First-principles data

According to r2SCAN, cubic Si (Fd-3m) (under (111)[1-10] shear, all other stress components relaxed) (remark: this method missed its lab check) has an ideal shear strength τ_max (first peak of true stress vs. strain) of 10.4 GPa and a theoretical strength as a fraction of the shear modulus (τth/μ) of 0.172.
At the r2SCAN level, CaF2 (Fm-3m) (fluorite-type structure, in shear on (001) along [100], other stresses relaxed) (remark: this method missed its lab check; in r2SCAN an instability sets in before the peak) shows an ideal shear strength τ_max (first peak of true stress vs. strain) of 11.1 GPa and a theoretical strength as a fraction of the shear modulus (τth/μ) of 0.315.
According to RPBE, monoclinic gallium oxide Ga2O3 (C2/m) (β-Ga2O3 structure, b < c < a, β = 104°, (100)[011] shear, other stress components relaxed) (remark: the same calculation in r2SCAN missed its lab check; the crystal gives way abruptly) has an ideal shear strength τ_max (first peak of true stress vs. strain) of 13.1 GPa.
According to PBEsol, cubic Al (Fm-3m) (under (111)[1-10] shear, all other stress components relaxed) (remark: the same calculation in r2SCAN missed its lab check; in r2SCAN an instability sets in before the peak) has an ideal shear strength τ_max (first peak of true stress vs. strain) of 3.80 GPa.
According to PBEsol, cubic Mo (Im-3m) (relaxed (112)[-1-11] shear, constant hydrostatic P = 4 GPa, stress and strain measured from the pressurized state) (remark: not checked against measurements) has an ideal shear strength τ_max (first peak of true stress vs. strain) of 17.0 GPa and a shear strain (engineering) at peak stress of 17.5 %.
According to PBEsol, an ordered alloy with B on 1 of 8 Al sites in AlN (P63mc) (wurtzite structure, neutral Al7BN8 cell of symmetry P3m1, in shear on (10-10) along [-12-10], other stresses relaxed) (remark: not checked against measurements; the functionals may not fail in the same way; earlier instabilities weren't tested) has an ideal shear strength τ_max (first peak of true stress vs. strain) of 17.3 GPa, a shear strain (engineering) at peak stress of 21 % and a relative change in theoretical shear strength compared with the undoped material of 2.9 %.
According to RPBE, tetragonal molybdenum silicide MoSi2 (I4/mmm) (C11b structure, (110)[1-11] shear superimposed on a constant hydrostatic tensile stress of 2 GPa, other stress components relaxed, stress and strain relative to the hydrostatic state) (remark: not checked against measurements) has an ideal shear strength τ_max (first peak of true stress vs. strain) of 26.4 GPa and a shear strain (engineering) at peak stress of 24.5 %.
According to RPBE, cubic magnesium oxide MgO (Fm-3m) (under (001)[100] shear, all other stress components relaxed) (remark: the same calculation in r2SCAN missed its lab check) has an ideal shear strength τ_max (first peak of true stress vs. strain) of 23.2 GPa.